At the HSE12 level, ordered Ba0.5Sr0.5Bi2S6 [C2/m, No. 12] (remark: doubtful: it includes the strain energy of another functional's geometry) shows an alloy formation enthalpy from the P-31m parent compounds BaBi2S6 and SrBi2S6 of 3.199 meV/atom.